With optB88-vdW, we obtain for Sb_{Mo} (next to 3 S and 3 Se) in NbMo3S4Se4 (P-6m2, No. 187) (8.33% Sb doping) an electronic density of states near the Fermi level (within about 0.4 eV) of 0.308 states/eV per atom.
Calculations on C_{i}^× in TaV2W3 (P4/mmm, No. 123) (24-atom supercell) with r2SCAN+SOC yield an electronic density of states near the Fermi level (within about 0.4 eV) of 0.665 states/eV per atom.
With r2SCAN+SOC, we obtain for V_{Mo}^× in B2 WMo (32-atom supercell) an electronic density of states near the Fermi level (within about 0.4 eV) of 0.459 states/eV per atom.
With EV93, we obtain for V_{Ga}^× (site 3 of 5) in Ba2CuGa7 (P4mm, No. 99) (30-atom supercell) an electronic density of states near the Fermi level (within about 0.4 eV) of 0.403 states/eV per atom.